Computed values

formula  space group  case  functional  remark  result
am-Ga2O3  -  O atom (bonded to 3 Ga; to 4 Ga without the defect; 2.17 Å from the defect) at an O vacancy (charge 0; the missing O was bonded to 3 Ga; nearest metals Ga at 1.5 Å, Ga at 1.6 Å, Ga at 2.2 Å, Ga at 3.4 Å and Ga at 3.5 Å)  r²SCAN  not checked against measurements; a learned potential made the glass; with the core hole its sign may differ  initial-state chemical shift of the O 1s binding energy from its mean in the defect-free film -0.38 eV; O 1s binding energy shift in the initial-state approximation, relative to the same atom without the defect 0.02 eV
ion-pair production in the gas phase (e + CH2FCl → CH2F⁺ + Cl⁻ + e)  -  -  ωB97M-V//ωB97X-D3(BJ)  not checked against measurements  thermodynamic threshold energy at 0 K 8.99 eV
the Σ59 (7-13)[11-2] symmetric tilt grain boundary in CsCl-type NiAl  -  -  PBEsol  not checked against measurements  work of separation into two free surfaces 3.63 J m-2
an isolated pair of neutral He and Cs atoms  -  lowest electronic state found, head-on collision, by centre-of-mass energy  scalar-relativistic Hartree-Fock  not checked against measurements  internuclear separation at closest approach for E = 1 eV 2.149 Å; internuclear separation at closest approach for E = 3 eV 1.799 Å; internuclear separation at closest approach for E = 10 eV 1.405 Å; internuclear separation at closest approach for E = 30 eV 1.041 Å; internuclear separation at closest approach for E = 100 eV 0.725 Å; internuclear separation at closest approach for E = 300 eV 0.4907 Å
zinc-blende InP  F-43m  vacancy of In, charge 0, spin 1/2, about Cs symmetry, nucleus: In with 4 P at 2.55 to 2.56 Å, 4.33 Å from the atom with the most spin  PBEsol on HSE06 geometries  a lower, rearranged state exists; the state is in doubt  integrated spin magnetization in the atom's Voronoi volume 0.017 electrons
the reaction HCl* + O* → OH* + Cl* on Rh(211)  -  -  harmonic transition-state theory on RPBE//rev-vdW-DF2  a reactant or product has no intact minimum  log10 k_b (s⁻¹ per site, unit coverages) at 300 °C -2.4
amorphous In-Ga-Zn oxide (In:Ga:Zn = 4:2:3)  -  Ga atom (neighbours O at 1.82, 1.85 and 1.92 Å; H at 1.60 Å; nearest metal Zn at 2.84 Å; 1.6 Å from the defect) at an O vacancy holding one H (charge -1; as H on metal; the missing O was bonded to 1 In, 1 Ga and 2 Zn; nearest metals Ga at 1.7 Å, Zn at 2.1 Å, In at 2.5 Å, Zn at 2.9 Å and Zn at 3.5 Å)  r2SCAN ΔSCF  not checked against measurements; a learned potential made the glass; it may ionize in a larger cell; metals trap two of the electrons, and in HSE06 such forms are almost never as stable as charge +1; without the cell's charged background, about 0.2 eV higher per unit of positive charge  Ga 2p chemical shift in binding energy, referenced to the average of all Ga sites in the defect-free film 0.25 eV
perovskite SrTiO3 with 1 La and 1 Na both substituting for Sr per 8 formula units  -  most stable configuration found, fully relaxed, P-4m2 symmetry, pseudocubic a ≤ b ≤ c  LDA  the same calculation in PBEsol on the r2SCAN+rVV10 structure missed its lab check  ion-clamped dielectric constant in the a direction 6.37; high-frequency dielectric constant along b 6.37; optical dielectric constant along the c axis 6.34
amorphous In-Zn oxide (In:Zn = 1:5)  -  O atom (neighbours Zn at 1.93 Å (which has 4 O), Zn at 1.93 Å (4 O), In at 2.01 Å (4 O); 2.78 Å from the defect) at an O vacancy holding one H (charge +1; as H on metal; the missing O was bonded to 3 In; nearest metals In at 2.1 Å, In at 2.2 Å, In at 2.9 Å, In at 3.5 Å and Zn at 3.6 Å)  LAK ΔSCF on r2SCAN geometries  not checked against measurements; a learned potential made the glass; without the cell's charged background, about 0.2 eV higher per unit of positive charge  O 1s chemical shift in binding energy, referenced to the average of all O sites in the defect-free film -0.11 eV
clean (0001)-oriented α-Al2O3 surface  -  surface O atom (bonded to 5 Al; 2.2 Å below the adsorbate-free surface's top heavy atom) beside the adsorbed product of the step Hf(NEtMe)4 → Hf(NEtMe)3* + NEtMe*, at a coverage of 0.73/nm²  r2SCAN+rVV10  the product may have lower forms  min. O-Al bond distance 1.86 Å; max. O-Al bond distance 2.20 Å
MoH2Cp2 adsorbed on Mo(110) precovered with 11.4 NH per nm²  -  A = 1.75 nm²  r2SCAN+rVV10//rev-vdW-DF2  the same calculation in rev-vdW-DF2 missed its lab check on clean surfaces; it may split as it lands; an adsorbed state may be short-lived; it binds differently on the clean surface  ΔΔE_ads vs. clean surface (positive = weaker binding) 2.33 eV
aqueous cleavage of the Si-O bond of Si(CH2NH2)(OH)2-OSiH3 (a cluster model of a low-k film or a silane's monolayer) by water  -  +3 explicit H2O, pure H2O, associative  ωB97M-V/SMD//B3LYP-D4  this method missed its lab check  effective activation Gibbs energy at 25 °C (maximum rise above the lowest preceding minimum, reactants included) 51.2 kJ/mol; log10 k (Eyring, per bond, k in s⁻¹, 25 °C, pure water) 3.8